[PET-OMAD-S (machine-learned potential)] Ba2NH (P-3m1): VRH shear modulus G = 16.22 GPa, VRH Young's modulus = 40.94 GPa, elastic stiffness constant C11 = 59.53 GPa, elastic stiffness constant C12 = 33.03 GPa, elastic stiffness constant C13 = 11.64 GPa, elastic stiffness constant C33 = 39.93 GPa
[PET-OMat-S (machine-learned potential)] Ni8Zn5HgGe2 (Cmmm): VRH shear modulus G = 29.47 GPa, VRH Young's modulus = 82.71 GPa, highest zone-center phonon frequency of the computed cell = 247.7 cm⁻¹, Poisson's ratio (Hill) = 0.404, longitudinal acoustic velocity (polycrystalline average) = 4.408 km/s, transverse sound velocity vt of the polycrystalline aggregate = 1.773 km/s
[PET-OMAD-S (machine-learned potential)] Ag2CdSiSe2Te2 (C2): VRH shear modulus G = 14.85 GPa, VRH Young's modulus = 40.31 GPa, Poisson's ratio (Hill) = 0.358
[PET-OMAD-S (machine-learned potential)] Ba4Zn2PNAs2 (Pm): VRH shear modulus G = 16.41 GPa, VRH Young's modulus = 42.73 GPa, highest zone-center phonon frequency of the computed cell = 536.1 cm⁻¹, mixing energy relative to Ba2ZnNAs and Ba2ZnPAs in the P21/m structure = 15.18 meV/atom, Poisson's ratio (Hill) = 0.302, longitudinal acoustic velocity (polycrystalline average) = 3.339 km/s
[SevenNet-0 (machine-learned potential)] Y5Ir2O12 (C2/m): VRH shear modulus G = 50.51 GPa, VRH Young's modulus = 134.4 GPa, Poisson's ratio (Hill) = 0.330, longitudinal acoustic velocity (polycrystalline average) = 5.487 km/s, transverse sound velocity vt of the polycrystalline aggregate = 2.762 km/s, Debye temperature (elastic) = 387.5 K
[PET-OMAD-S (machine-learned potential)] HfTi5Rh8In2 (P2/m): VRH shear modulus G = 59.17 GPa, VRH Young's modulus = 160.3 GPa, highest zone-center phonon frequency of the computed cell = 266.6 cm⁻¹, Poisson's ratio (Hill) = 0.355, longitudinal acoustic velocity (polycrystalline average) = 5.109 km/s, transverse sound velocity vt of the polycrystalline aggregate = 2.425 km/s
[PET-OMat-S (machine-learned potential)] ScPd4Ga2Al (R-3m): VRH shear modulus G = 35.11 GPa, VRH Young's modulus = 96.54 GPa, elastic stiffness constant C11 = 197.5 GPa, elastic stiffness constant C12 = 109.8 GPa, elastic stiffness constant C13 = 93.26 GPa, elastic stiffness constant C33 = 175.4 GPa
[LDA] hexagonal CdTe: VRH shear modulus G = 13.57 GPa, VRH Young's modulus = 37.05 GPa, elastic stiffness constant C11 = 65.15 GPa, elastic stiffness constant C12 = 39.21 GPa, elastic stiffness constant C13 = 32.11 GPa, elastic stiffness constant C33 = 75.56 GPa; vs experiment: CdTe (F-43m): shear modulus = 14.2 GPa, Young's modulus = 36.5 GPa (polycrystal, 298 K, hot-pressed)
[PET-OMat-S+D3(BJ) (machine-learned potential)] AlPS4 (C2/m): VRH shear modulus G = 25.50 GPa, VRH Young's modulus = 61.36 GPa, Poisson's ratio (Hill) = 0.203
[r2SCAN] CuSi2P3 (Cm): VRH shear modulus G = 63.50 GPa, VRH Young's modulus = 158.7 GPa, Poisson's ratio (Hill) = 0.249, longitudinal acoustic velocity (polycrystalline average) = 7.596 km/s, transverse sound velocity vt of the polycrystalline aggregate = 4.389 km/s, Debye temperature (elastic) = 555.0 K
[MACE-MPA-0 (machine-learned potential)] La2Ir2Au (P2/m): VRH shear modulus G = 26.95 GPa, VRH Young's modulus = 73.48 GPa, Poisson's ratio (Hill) = 0.363, longitudinal acoustic velocity (polycrystalline average) = 3.238 km/s, transverse sound velocity vt of the polycrystalline aggregate = 1.501 km/s, Debye temperature (elastic) = 174.8 K
[MACE-MPA-0 (machine-learned potential)] Mg2InSbO6 (R3): VRH shear modulus G = 79.53 GPa, VRH Young's modulus = 203.9 GPa, elastic stiffness constant C11 = 272.4 GPa, elastic stiffness constant C12 = 112.2 GPa, elastic stiffness constant C13 = 95.92 GPa, elastic stiffness constant C33 = 252.8 GPa
[vdW-DF-C09] Na2CdBr4 (Cmmm): VRH shear modulus G = 10.49 GPa, VRH Young's modulus = 25.99 GPa, Poisson's ratio (Hill) = 0.239, longitudinal acoustic velocity (polycrystalline average) = 2.772 km/s, transverse sound velocity vt of the polycrystalline aggregate = 1.623 km/s, Debye temperature (elastic) = 175.4 K
[Stillinger-Weber (force field)] Zn2CdHgTeSe3 (Cm): VRH shear modulus G = 26.67 GPa, VRH Young's modulus = 69.64 GPa, highest zone-center phonon frequency of the computed cell = 305.1 cm⁻¹, mixing energy relative to Zn2CdHgSe4 and Zn2CdHgTe4 in the I-42m structure = 9.656 meV/atom, Poisson's ratio (Hill) = 0.305, longitudinal acoustic velocity (polycrystalline average) = 3.890 km/s
[PBEsol] BaCuSbTe3 (P21/m): VRH shear modulus G = 19.66 GPa, VRH Young's modulus = 49.50 GPa, Poisson's ratio (Hill) = 0.259, longitudinal acoustic velocity (polycrystalline average) = 3.121 km/s, transverse sound velocity vt of the polycrystalline aggregate = 1.781 km/s
[r²SCAN+rVV10] SrTl2S2 (R-3m): VRH shear modulus G = 16.96 GPa, VRH Young's modulus = 42.61 GPa, elastic stiffness constant C11 = 62.78 GPa, elastic stiffness constant C12 = 19.57 GPa, elastic stiffness constant C13 = 21.50 GPa, elastic stiffness constant C33 = 29.37 GPa
[SevenNet-0 (machine-learned potential)] Ni3RhAg2Cu6 (I4mm): VRH shear modulus G = 37.57 GPa, VRH Young's modulus = 104.0 GPa, highest zone-center phonon frequency of the computed cell = 255.1 cm⁻¹, mixing energy relative to Rh2AgCu3 and Ni2AgCu3 in the P4/mmm structure = -5.656 meV/atom, Poisson's ratio (Hill) = 0.384, longitudinal acoustic velocity (polycrystalline average) = 4.604 km/s
[PET-MAD-S 1.6 (machine-learned potential)] FrPbBi (Imm2) (remark: doubtful: it relaxed to a cell whose proportions differ from the given one's by over 8%): VRH shear modulus G = 5.72 GPa, VRH Young's modulus = 14.82 GPa, Poisson's ratio (Hill) = 0.294, longitudinal acoustic velocity (polycrystalline average) = 1.569 km/s, transverse sound velocity vt of the polycrystalline aggregate = 0.847 km/s, Debye temperature (elastic) = 79.52 K
[r2SCAN] VCr5Pd2 (P-4m2): VRH shear modulus G = 67.91 GPa, VRH Young's modulus = 185.1 GPa, highest zone-center phonon frequency of the computed cell = 275.4 cm⁻¹, Poisson's ratio (Hill) = 0.363, longitudinal acoustic velocity (polycrystalline average) = 6.048 km/s, transverse sound velocity vt of the polycrystalline aggregate = 2.808 km/s
[MACE-MPA-0 (machine-learned potential)] ZrTiGe2O8 (I-4): VRH shear modulus G = 67.37 GPa, VRH Young's modulus = 180.7 GPa, mixing energy relative to ZrGeO4 and TiGeO4 in the I41/a structure = 19.39 meV/atom, Poisson's ratio (Hill) = 0.341, longitudinal acoustic velocity (polycrystalline average) = 7.098 km/s, transverse sound velocity vt of the polycrystalline aggregate = 3.487 km/s
[MACE-MPA-0 (machine-learned potential)] HfNbN2 (Pbcm): VRH shear modulus G = 165.9 GPa, VRH Young's modulus = 422.6 GPa, Poisson's ratio (Hill) = 0.274, longitudinal acoustic velocity (polycrystalline average) = 6.938 km/s, transverse sound velocity vt of the polycrystalline aggregate = 3.874 km/s, Debye temperature (elastic) = 573.2 K
[MACE-MPA-0 (machine-learned potential)] Ta3VCo2 (Fmm2): VRH shear modulus G = 64.57 GPa, VRH Young's modulus = 175.9 GPa, highest zone-center phonon frequency of the computed cell = 240.6 cm⁻¹, mixing energy relative to Ta2Co and V2Co in the I4/mcm structure = 9.810 meV/atom, Poisson's ratio (Hill) = 0.362, longitudinal acoustic velocity (polycrystalline average) = 4.774 km/s
[PBEsol] Be2AsN3 (Cmc21): VRH shear modulus G = 153.3 GPa, VRH Young's modulus = 365.6 GPa, Poisson's ratio (Hill) = 0.192, longitudinal acoustic velocity (polycrystalline average) = 9.651 km/s, transverse sound velocity vt of the polycrystalline aggregate = 5.957 km/s, Debye temperature (elastic) = 953.2 K
[rigid-ion Morse (force field)] Sr4SiGeO8 (Pc): VRH shear modulus G = 33.61 GPa, VRH Young's modulus = 87.07 GPa, highest zone-center phonon frequency of the computed cell = 887.4 cm⁻¹, mixing energy relative to Sr2SiO4 and Sr2GeO4 in the P21/c structure = 2.901 meV/atom, Poisson's ratio (Hill) = 0.295, longitudinal acoustic velocity (polycrystalline average) = 5.044 km/s